## CH₂Cl → CHCl + H (gas phase)
CCSD(T)//ωB97X-D3(BJ) results
remark: not checked against measurements; a ground state's spin is unsure; spin-contaminated
bond strength (BDE, 0 K): 4.33 eV

## 1,3-cyclohexadiene on Ir(211), 1.82 nm² cell, chd: 1,3-cyclohexadiene
r2SCAN+rVV10//rev-vdW-DF2 results
remark: not checked against measurements
ΔE_ads per adsorbate (mean, 0.5 nm^-2, negative = exothermic): -3.91 eV
ΔE_ads per adsorbate (mean, 1.1 nm^-2, negative = exothermic): -3.86 eV
ΔE_ads per adsorbate (mean, 1.6 nm^-2, negative = exothermic): -3.79 eV
ΔE_ads per adsorbate (mean, 2.2 nm^-2, negative = exothermic): -3.74 eV
ΔE_ads per adsorbate (mean, 2.7 nm^-2, negative = exothermic): -3.08 eV
ΔE_ads per adsorbate (mean, 3.3 nm^-2, negative = exothermic): -2.45 eV

## gas-phase dissociative ionization e⁻ + Ru(OMe)3 → Ru(OMe)2 + OCH3⁺ (rearranged) + 2 e⁻
ωB97M-V//ωB97X-D3(BJ) results
remark: not checked against measurements
minimum energy thermochemically required for the reaction at 0 K: 9.93 eV

## cyclo-C(CH₂CH₃)CH₂CH₂CH₂CH adsorbed on Ru(101̄5)
detailed balance with unit sticking on rev-vdW-DF2 results
remark: this method missed its lab check on binding energies
log10 of the thermal desorption rate constant k_des in s⁻¹ at 200 °C: -4.9
log10 of the thermal desorption rate constant k_des in s⁻¹ at 300 °C: -0.9
log10 of the thermal desorption rate constant k_des in s⁻¹ at 400 °C: 1.9

## reaction Cu(OAc)(g) + e⁻ → Cu⁺(g) + OAc⁻(g) + e⁻
PBE0-D3(BJ)//ωB97X-D3(BJ) results
remark: not checked against measurements
minimum energy thermochemically required for the reaction at 0 K: 8.14 eV

## the gas-phase ion-pair formation e⁻ + SiF2(SMe) → SiF2⁺ + SMe⁻ + e⁻
CCSD(T)//ωB97X-D3(BJ) results
remark: not checked against measurements
minimum energy thermochemically required for the reaction at 0 K: 10.56 eV

## an isolated pair of neutral Ta and Au atoms, lowest electronic state found, classical scattering by the repulsive part of the potential, Ta striking Au at rest, by laboratory energy
scalar-relativistic r2SCAN results
remark: not checked against measurements
−(1/N)(dE/dx)_n at E = 192 eV: 518 eV Å²
−(1/N)(dE/dx)_n at E = 576 eV: 1050 eV Å²
−(1/N)(dE/dx)_n at E = 1919 eV: 2110 eV Å²
−(1/N)(dE/dx)_n at E = 5756 eV: 3730 eV Å²

## glassy InGaZnO₄, Zn atom (with a share of the trapped electrons; neighbours O at 1.97, 1.98 and 2.09 Å; nearest metal In at 2.58 Å; 1.84 Å from the defect) at an O vacancy (charge 0; the missing O was bonded to 2 In and 2 Zn; nearest metals In at 1.7 Å, Zn at 1.8 Å, In at 2.4 Å, Ga at 3.0 Å and Zn at 3.5 Å)
HSE06 ΔSCF on r2SCAN geometries results
remark: not checked against measurements; a learned potential made the glass; includes a lasting rearrangement of the glass
Zn 2p core-level binding energy shift relative to the Zn average in the defect-free film: -0.46 eV

## amorphous In-Ga oxide (In:Ga = 3:1), O atom (bonded to 4 In; 3.73 Å from the defect) at interstitial H (charge -1; as H on metal; nearest metals In at 1.8 Å, In at 1.9 Å, Ga at 2.8 Å, Ga at 3.2 Å and In at 3.5 Å)
LAK on r2SCAN geometries results
remark: such values missed their lab check; a learned potential made the glass; usually not the lowest form at this charge
¹⁷O C_Q: 2.49 MHz

## wurtzite-type AlN with lithium substituted on 8.33% and tantalum on 8.33% of the cation sites, 0 GPa, Al₄₀Li₄Ta₄N₄₈ quasirandom supercell, single configuration
DFT-r2SCAN results
remark: the same calculation in r2SCAN+rVV10 missed its lab check
ordinary component of the high-frequency dielectric tensor, E ⊥ c: 4.69
high-frequency relative permittivity ε_∞ along c: 5.11

## alpha-Al₂O₃ in R3̄c, #167, point defect Nb_Al, defect charge -1, spin moment 3 μ_B, concentration 1·10²⁰ cm⁻³, neglecting scattering by free electrons and holes
HSE06 (partly with r2SCAN force constants) + T-matrix and Boltzmann transport results
remark: the same calculation in r2SCAN missed its lab check on dopants that give free carriers; the defect's scattering is probably a little low; leaves out scattering by the defect's spin or reorientation
κ_L (⊥ c, 300 K): 27.1 W m⁻¹ K⁻¹
phonon thermal conductivity parallel to the c-axis at room temperature: 27.6 W m⁻¹ K⁻¹

## an O vacancy near the interface of amorphous SiO2 on amorphous InGaZnO4, 1.5 Å into the amorphous SiO2 from interface 2, at a site bonded to 2 Si
DFT-HSE06 results
remark: one site in one model; the carrier is trapped on other atoms nearby
total spin magnetic moment (q = 0): 0.00 μB
smallest Si-Si interatomic distance across the vacant site (charge state 0): 4.17 Å

## ZrO₂:Sc (6.25 cat%) in the monoclinic P21/c phase with compensating V_O on 1.56% of sites, in-plane lattice fixed to the polar phase's (001) plane at 0% biaxial strain, most stable orientation of this phase, one Zr₃₀Sc₂O₆₃ special quasirandom structure
r2SCAN+rVV10 results
monoclinic cell angle: 98.6 degrees
volume per cation: 34.78 Å3
(σ_xx + σ_yy)/2 with z along the plane normal, tensile positive: -0.9 GPa

## Zr-N bond-breaking reaction in wet etching of an oxidized zirconium nitride surface (modeled as the cluster Zr(OH)₃-NH₂) by aqueous OH⁻, 3 extra explicit H2O, [etchant] = 1 M, hydrolysis pathway
LC-ωPBE-D3(BJ)/SMD//B3LYP-D4 results
remark: this method missed its lab check; includes the metal's uptake of water; the metal may hold too few waters
Gibbs free energy of the reactant complex relative to the separated reactants at 25 °C: -119.8 kJ mol⁻¹
free energy barrier to Zr–N bond breaking measured from the isolated reactants at 25 °C: -77.8 kJ mol⁻¹
Gibbs free energy of the product complex relative to the separated reactants at 25 °C: -106.3 kJ mol⁻¹

## gas-phase reaction Y(iPr)3 → Y(iPr)2 + iPr
r2SCAN-D4//PBE0-D3(BJ) results
remark: not checked against measurements
bond strength as the dissociation enthalpy at T = 298 K: 224.9 kJ mol⁻¹

## ZrIn2 in I41/amd, r2SCAN structure
PBEsol + Boltzmann transport with a constant mean free path results
remark: the same calculation in r2SCAN missed its lab check; a component's sign depends on the scattering that is assumed
ordinary R_H at 295 K (H ∥ a, low-field limit, negative if electron-like): 1.38 ×10⁻¹⁰ m³/C
R_H (ordinary, B → 0, B ∥ c, T = 295 K, negative if electron-like): 1.52 ×10⁻¹⁰ m³/C
ordinary R_H at 295 K (low-field limit, directional average, negative if electron-like): 1.43 ×10⁻¹⁰ m³/C

## Ti-Al compound TiAl₃ in I4/mmm, #139, point defect In_Al, energetically preferred site among the inequivalent ones
DFT-r2SCAN results
partial charge on indium from Bader analysis: -1.17 e
magnetic moment on the In atom: 0.0 μB
defect relaxation volume: 6.7 Å3
d_min(In-Al): 2.77 Å
d_min(In-Ti): 2.90 Å

## Si(100)-(2×1), with one H on each dimer atom, reaction Si-H* + ZrCl4 → Si-Cl* + ZrHCl3 (ligand's swap with surface hydrogen), 1.18 nm² cell
HSE06-D3(BJ)//r2SCAN+rVV10 results
remark: its k-points omit Γ, so the gap may be too wide
calculated gap between the highest occupied and lowest unoccupied levels of the unreacted thin slab (surface states included): 2.12 eV
vacuum-aligned highest occupied eigenvalue of the initial slab: -5.50 eV
E_LUMO − E_vac of the slab before reaction: -3.38 eV
calculated energy gap of the thin slab including surface states at the reaction's saddle point: 2.10 eV
calculated gap between the highest occupied and lowest unoccupied levels of the reacted thin slab (surface states included, any gaseous product removed): 2.10 eV
vacuum-aligned highest occupied eigenvalue of the slab in the final state without any gas-phase product: -5.72 eV

## hydrogenated amorphous silicon carbide (SiC:H) with 42% H (modelled as Si40C44H60), one CO2 molecule, at one cell's bottleneck, in a ring of 9 Si and 9 C atoms, centred 1.19 Å from the nearest atom of the undisturbed glass, closest contact C to H 1.90 Å
r2SCAN on r2SCAN+rVV10 geometries results
remark: not checked against measurements; the glass is a bond-switching model; for the intact gas, which may also react with the glass
overall permeation barrier along the optimal minimum-energy path (MEP) through the glass, referenced to the isolated gas species: 2.52 eV
migration energy E_m (deepest site to the peak of the lowest-barrier path across the glass): 2.03 eV

## HfCl₄ on clean monoclinic HfO₂(001), non-dissociative adsorption, θ = 0.95 nm⁻²
RPA@PBEsol//r2SCAN+rVV10 results
remark: not checked against measurements; partly dissociated, with a bond stretched by over 18%; the surface is metastable, as it has a lower form; a bond of the surface opens
energy of adsorption, negative when adsorption is favorable: -4.22 eV

## loss of F⁻ from VF₃ on gas-phase electron attachment to leave neutral VF₂
r2SCAN-D4//ωB97X-D3(BJ) results
remark: not checked against measurements
minimum energy thermochemically required for the reaction at 0 K: 2.09 eV

## H⁺ release from [Ga(NH₃)₂(H₂O)₄]³⁺ to form [Ga(NH₃)₂(OH)(H₂O)₃]²⁺ in aqueous solution
r2SCAN-D4/SMD//B3LYP-D4 with no outer waters and a literature proton hydration energy results
remark: the same calculation in ωB97M-V/SMD missed its lab check; the method's mean absolute error on like measurements is 4.0 log units
ionisation constant pKa at 25 °C: -1.5

## gaseous CF2ClBr, name: bromochlorodifluoromethane
r2SCAN-D4//ωB97X-D3(BJ) results
adiabatic ionization energy: 10.73 eV

## gaseous ScH2⁺, singlet, cation of: scandium dihydride
r2SCAN-D4//ωB97X-D3(BJ) results
remark: a ground state's spin is unsure
electronic energy of the triplet state with respect to the singlet state: 0.02 eV

## CH₃NH₂(a) → CH₃NH(a) + H(a) on CoSi(100)-Co/Si
rev-vdW-DF2 results
N-H bond length in the transition state (breaking bond): 1.34 Å
magnitude of the TS imaginary frequency with the slab atoms held fixed: 976 cm^-1
net Bader charge of the adsorbate at the transition state: -0.28 e
zero-point energy correction to the forward activation energy: -0.18 eV

## wurtzite AlN with Ca on 12.5% of the cation sites and Hf on 12.5% of the cation sites, stress-free, one quasi-random Al36Ca6Hf6N48 cell, lowest unconstrained path found for polarization reversal in 48 formula units
DFT-r2SCAN results
remark: not checked against measurements
barrier height for polarization switching: 59.3 meV per formula unit

## HfO2 on GaN(0001), Hf atom (bonded to 7 O at 1.98 to 2.59 Å; 4.8 Å into the amorphous HfO2 from the interface at the Ga face (0001) of GaN) in a stack
r2SCAN ΔSCF on HSE06 geometries results
remark: atoms' shifts narrowly missed their lab check; one small model of the interface; the frozen core made Hf's shifts 21% too large in test molecules
Hf 4f core-level shift with respect to the mean binding energy in the a-HfO₂ interior: 0.22 eV

## GeH₃ → GeH₂ + H (gas phase)
ωB97M-V//ωB97X-D3(BJ) results
remark: not checked against measurements
bond strength (BDE, 0 K): 2.36 eV

## (101) face of alpha-cristobalite SiO₂ carrying 4.9 hydroxyls per square nanometre as single silanols, C atom (in C7H11HfO2; bonded to H, 2 C and Hf; one of 4 alike) of the adsorbed product of the step O-Hf(MeCp)2(OMe)* + H2O → O-Hf(MeCp)(OH)(OMe)* + MeCpH (earlier: Hf(MeCp)2Me(OMe) binds at O-H and loses Me as CH4), 0.61 nm⁻² coverage
HSE06 ΔSCF on r2SCAN+rVV10 geometries results
remark: not checked against measurements; the product may have lower forms
core-level C 1s binding-energy shift (relative to C bonded to H, 2 C and Hf in gaseous Hf(MeCp)2Me(OMe), 1.42, 1.42 and 2.50 Å from its heavy neighbours): 0.68 eV

## YAG (Y₃Al₅O₁₂) in Ia3̄d, #230, point defect As_Al, 16a site, 6-fold coordinated by O, average neighbour distance 1.92 Å, with elemental reservoirs
rev-vdW-DF2 with HSE06 band edges results
remark: not checked against measurements
defect formation energy with E_F halfway between the VBM and CBM: 6.32 eV
preferred defect charge q with the electron chemical potential at mid-gap: 2 e

## Pca2₁ Hf₀.₅Zr₀.₅O₂ with 6.25% Ge on the cation sites, -2% biaxially strained (001) film, disorder represented by a single Hf₁₅Zr₁₅Ge₂O₆₄ SQS, concerted polarization flip via Pbcm as the oxygens pass between cations from one side of their plane to the other
DFT-PBEsol results
remark: not checked against measurements
barrier height for polarization switching: 134.8 meV per formula unit
energy difference between the reversed and initial states at fixed dopant positions: 1.5 meV per formula unit
P_s = ΔP/2 along the c axis: 73.5 μC cm⁻²

## gaseous GeCl3(OCH2CF3)⁺, doublet, cation of: trichloro(2,2,2-trifluoroethoxy)germane
ωB97X-D3(BJ) results
Ge partial atomic charge (Hirshfeld): 0.53 e
Hirshfeld net atomic charge on each chlorine: -0.01 e
Hirshfeld charge on the 2,2,2-trifluoroethoxo ligand: 0.49 e
spin population (Hirshfeld) of the germanium atom: 0.01
lowest Hirshfeld atomic spin density among the Cl atoms: 0.00
highest Hirshfeld atomic spin density on any Cl atom: 0.01